Q: What does r2SCAN give for an In atom (neighbours O at 2.10, 2.13, 2.14, 2.22 and 2.24 Å; H at 1.97 Å; nearest metal In at 3.15 Å; 1.97 Å from the defect) at an O vacancy holding one H (charge +1; as H on metal; the missing O was bonded to 3 In; nearest metals In at 2.2 Å, In at 2.5 Å, In at 2.6 Å, In at 2.8 Å and Ga at 3.0 Å) in amorphous indium gallium oxide with an atomic In:Ga ratio of 3:1 (remark: such values missed their lab check, which had only other elements; a learned potential made the glass)?
A: The C_Q(¹¹⁵In) is -88 MHz and the EFG tensor asymmetry is 0.81.

Task: estimate the LAK on r2SCAN geometries result for an In atom (bonded to 5 O; 3.85 Å from the defect) at interstitial H (charge -1; as H on metal; nearest metals Ga at 1.6 Å, Ga at 2.9 Å, In at 3.0 Å, Zn at 3.5 Å and Ga at 3.5 Å) in amorphous In-Ga-Zn oxide (In:Ga:Zn = 3:2:1) (remark: such values missed their lab check, which had only other elements; a learned potential made the glass; usually not the lowest form at this charge).
Answer: C_Q(¹¹⁵In) -256 MHz

Q: What does LAK on r2SCAN geometries give for an In atom (bonded to 5 O and 1 H; to 6 O without the defect; 2.14 Å from the defect) at an O vacancy holding one H (charge -1; as H on metal; the missing O was bonded to 3 In and 1 Ga; nearest metals Ga at 1.5 Å, In at 2.4 Å, In at 2.4 Å, In at 2.5 Å and Ga at 3.6 Å) in amorphous indium gallium oxide with an atomic In:Ga ratio of 1:1 (remark: such values missed their lab check, which had only other elements; a learned potential made the glass; it may ionize in a larger cell; metals trap two of the electrons, and in HSE06 such forms are almost never as stable as charge +1)?
A: The C_Q(¹¹⁵In) is -460 MHz.

Task: estimate the HSE06 on r2SCAN geometries result for an In atom (bonded to 5 O at 2.09 to 2.22 Å) in In2O3 in the amorphous phase (quenched, defect-free, sample ID 6) (remark: such values missed their lab check, which had only other elements; a learned potential made the glass).
Answer: C_Q(¹¹⁵In) -132 MHz

Q: What does r2SCAN give for an In atom (bonded to 6 O at 2.10 to 2.34 Å) in amorphous indium gallium zinc oxide with an atomic ratio of In:Ga:Zn = 10:1:1 (quenched, defect-free, sample ID 7) (remark: such values missed their lab check, which had only other elements; a learned potential made the glass)?
A: The C_Q(¹¹⁵In) is 128 MHz and the EFG tensor asymmetry is 0.72.

Task: estimate the r2SCAN result for an In atom (bonded to 4 O; to 6 O without the defect; 2.81 Å from the defect) at interstitial H (charge -1; as H on metal; nearest metals Zn at 1.7 Å, In at 2.0 Å, Zn at 2.7 Å, In at 2.8 Å and Zn at 2.9 Å) in amorphous indium zinc oxide with an atomic In:Zn ratio of 1:2 (remark: such values missed their lab check, which had only other elements; a learned potential made the glass; usually not the lowest form at this charge; includes a lasting rearrangement of the glass).
Answer: C_Q(¹¹⁵In) -420 MHz and EFG tensor asymmetry 0.45

Task: estimate the HSE06 on r2SCAN geometries result for an In atom (bonded to 5 O; 2.65 Å from the defect) at interstitial H (charge -1; as a hydroxyl; nearest metals Ga at 2.5 Å, In at 2.7 Å, In at 2.8 Å, In at 3.0 Å and Ga at 3.0 Å) in amorphous In-Ga-Zn oxide (In:Ga:Zn = 2:3:1) (remark: such values missed their lab check, which had only other elements; a learned potential made the glass; it may ionize in a larger cell; metals trap two of the electrons, and in HSE06 such forms are almost never as stable as charge +1; the sign means little, as η is near 1).
Answer: C_Q(¹¹⁵In) 207 MHz

Q: What does r2SCAN give for an In atom (bonded to 5 O; 3.69 Å from the defect) at interstitial H (charge +1; as a hydroxyl; nearest metals Ga at 2.4 Å, Ga at 2.5 Å, In at 3.0 Å, Ga at 3.2 Å and Ga at 3.3 Å) in amorphous indium gallium oxide with an atomic In:Ga ratio of 1:2 (remark: such values missed their lab check, which had only other elements; a learned potential made the glass; includes a lasting rearrangement of the glass)?
A: The C_Q(¹¹⁵In) is -206 MHz and the EFG tensor asymmetry is 0.84.